First-principles data

OH- and H-passivated Si(100)-2×1 (one of each per dimer, OH lining one side of the row and H the other), surface Si atom (bonded to H and 2 Si, and to O of the adsorbate; 1.0 Å below the adsorbate-free surface's top heavy atom) beside reacted RuO4 (split into O2Ru (on Si) and 2 × O (on Si)), surface coverage 0.85 nm⁻²; r2SCAN on r2SCAN+rVV10 geometries (remark: other products may be lower); ground-state QTAIM charge of Si: 1.52 e; q_Bader(Si) with the core hole (hole charge included): 0.43 e
4H-SiC, substitutional fluorine impurity at the carbon site (F_{C}), 4H phase, q = -1, C lattice site with 4 C–Si distances of 1.88–1.90 Å; r²SCAN; mean Bader charge on 2 Si atoms at 4.7 Å from the defect centre: 2.69 e; mean Bader charge on 2 C atoms at 5.1 Å from the defect centre: -2.75 e; Bader effective charge of an individual C atom at a distance of 5.5 Å from the defect center: -2.75 e
gaseous trichlorosilane (SiHCl3), Si atom (bonded to H and 3 Cl), isolated molecule; r2SCAN on r2SCAN+rVV10 geometries; ground-state QTAIM charge of Si: 2.84 e; q_Bader(Si) with the core hole (hole charge included): 2.21 e
α-cristobalite SiO2(101) with 4.9 Q³ silanols/nm², Si atom (in C3H8ClOSi; bonded to O, C and Cl, and to O of the surface) of the adsorbed product of the step O-Si(nPr)Cl2* + H2O → O-Si(nPr)Cl(OH)* + HCl (earlier: Si(nPr)Cl3 binds at O-H and loses Cl as HCl), surface coverage 0.61 nm⁻²; r2SCAN on r2SCAN+rVV10 geometries (remark: the product may have lower forms); ground-state QTAIM charge of Si: 3.02 e; q_Bader(Si) with the core hole (hole charge included): 2.65 e; change in adsorbate Bader electron population from the ground state to the core-hole state (overestimates electron transfer): 0.22
bare CoSi2(111), ending in a Si-Co-Si trilayer, surface Si atom (bonded to 2 Co, and to N of the adsorbate; 0.1 Å above the adsorbate-free surface's top heavy atom; one of 2 alike) beside adsorbed atomic N, coverage 0.91 per nm²; r2SCAN on r2SCAN+rVV10 geometries (remark: a bond of the surface opens); ground-state QTAIM charge of Si: 1.03 e; q_Bader(Si) with the core hole (hole charge included): 0.41 e
adsorbate-free Ru (0001) facet, Si atom (in SiH; bonded to H, and to 3 Ru of the surface) of reacted SiH2 (split into SiH (on Ru) and H (on Ru)), surface coverage 0.99 nm⁻²; r2SCAN on r2SCAN+rVV10 geometries (remark: other products may be lower); ground-state QTAIM charge of Si: 1.19 e; q_Bader(Si) with the core hole (hole charge included): 0.14 e; change in adsorbate Bader electron population from the ground state to the core-hole state (overestimates electron transfer): 1.70
bare Cu(111), Si atom (in ClH2Si; bonded to 2 H and Cl, and to 3 Cu of the surface) of reacted SiH3Cl (split into ClH2Si (on Cu) and H (on Cu)), coverage 1.14 per nm²; r2SCAN on r2SCAN+rVV10 geometries (remark: other products may be lower); ground-state QTAIM charge of Si: 1.83 e; q_Bader(Si) with the core hole (hole charge included): 0.91 e; change in adsorbate Bader electron population from the ground state to the core-hole state (overestimates electron transfer): 1.03
pristine (001) facet of C54-type TiSi2, surface Si atom (bonded to H, Si and 4 Ti; level with the adsorbate-free surface's top heavy atom) beside reacted AsH3 (split into AsH2 (on Si and Ti) and H (on Si and Ti)), surface coverage 0.64 nm⁻²; r2SCAN on r2SCAN+rVV10 geometries (remark: the thin slab distorts; the surface is metastable, as it has a lower form; other products may be lower); ground-state QTAIM charge of Si: 0.00 e; q_Bader(Si) with the core hole (hole charge included): -0.65 e
β-Si3N4 in P6_3/m, no. 176, carbon–vacancy defect pair (C_{N}–V_{N}), charge 0, on the N site with 3 Si at 1.73 Å and the N site with 3 Si at 1.73 to 1.74 Å, atom: Si with 1 C at 1.68 Å and 2 N at 1.70 Å, 1.7 Å from the defect; r²SCAN; Si Bader charge q (ground state): 2.80 e; defect-induced change in the Bader charge on silicon: -0.28 e
Ir(111), with a quarter layer of O in fcc hollows (2×2), Si atom (bonded to 3 C and Cl) of intact adsorbed SiMe3Cl, coverage 0.98 per nm²; r2SCAN on r2SCAN+rVV10 geometries (remark: at best metastable, as a reacted form is lower); ground-state QTAIM charge of Si: 2.77 e; q_Bader(Si) with the core hole (hole charge included): 1.80 e; change in adsorbate Bader electron population from the ground state to the core-hole state (overestimates electron transfer): 0.44
Nb in Im-3m, no. 229, silicon diffusing interstitially; r²SCAN; Bader charge on Si at the saddle point: -1.16 e; magnetic moment of Si at the transition state: 0.0 μ_B; saddle-point relaxation volume: 20.7 Å^3; minimum Si-Nb distance at the transition state: 2.38 Å
bare (110) face of NiAl, Si atom (bonded to 2 N and 2 C) of intact adsorbed SiMe2(NMe2)2, surface coverage 1.08 nm⁻²; r2SCAN on r2SCAN+rVV10 geometries (remark: the hole is probably overscreened in this small cell); q_Bader(Si) with the core hole (hole charge included): 2.30 e; change in adsorbate Bader electron population from the ground state to the core-hole state (overestimates electron transfer): 0.40
m-ZrO2, carbon–silicon defect pair (C_{O}–Si_{Zr}), charge -2, on the O site with 4 Zr at 2.15 to 2.27 Å, atom: Si with 3 O at 1.67 to 1.71 Å and 1 C at 1.81 Å, part of the defect; r²SCAN; Si Bader charge q (ground state): 2.99 e
HfSiO4 in I4_1/amd, no. 141, hydrogen–hydrogen defect pair (H_{i}–H_{i}), q = 0; r²SCAN; mean Bader charge on 2 Si atoms at 2.8 Å from the defect centre: 3.18 e; Bader effective charge of an individual O atom at a distance of 3.0 Å from the defect center: -1.49 e; Bader effective charge of an individual O atom at a distance of 3.1 Å from the defect center: -1.49 e
bare cubic TaN(100), distorted, Si atom (in ClH2Si; bonded to 2 H and Cl, and to Ta of the surface) of reacted SiH2Cl2 (split into ClH2Si (on Ta) and Cl (on Ta)), coverage 0.65 per nm²; r2SCAN on r2SCAN+rVV10 geometries (remark: the thin slab distorts; the surface is metastable, as it has a lower form; other products may be lower); ground-state QTAIM charge of Si: 1.56 e; q_Bader(Si) with the core hole (hole charge included): 0.84 e; change in adsorbate Bader electron population from the ground state to the core-hole state (overestimates electron transfer): 0.86
Ta2C in P-3m1, no. 164, silicon diffusing interstitially; r²SCAN; Bader charge on Si at the saddle point: -0.31 e; magnetic moment of Si at the transition state: 0.0 μ_B; saddle-point relaxation volume: 18.9 Å^3; minimum Si-C distance at the transition state: 1.90 Å; minimum Si-Ta distance at the transition state: 2.35 Å